First-principles data

InGaZnO$_4$ (amorphous), In atom (bonded to 6 O; 4.00 Å from the defect) at an O vacancy holding one H (charge -1; as H on metal; the missing O was bonded to 2 Ga and 1 Zn; nearest metals Ga at 1.6 Å, Zn at 1.6 Å, Ga at 1.9 Å, Zn at 3.6 Å and Ga at 3.8 Å) by r2SCAN (remark: such values missed their lab check, which had only other elements; a learned potential made the glass; metals trap two of the electrons, and in HSE06 such forms are almost never as stable as charge +1; includes a lasting rearrangement of the glass) -> ¹¹⁵In quadrupolar coupling constant C_Q 154 MHz, EFG asymmetry parameter η 0.75